Simulation summary

r2SCAN+rVV10 gives cubic TaN(100)/Mg3Sb2(0001), fit 2 (remark: this method failed a lab check: work of separation) a work of separation of 1.25 J m⁻².
r2SCAN+rVV10 with HSE06 band edges predicts that a PtSn(10-10) contact to Sc2Si2O7(010) (remark: this method failed a lab check: a barrier's change between two metals on one substrate) has an n-type Schottky barrier of 2.18 eV and a p-type Schottky barrier of 4.21 eV.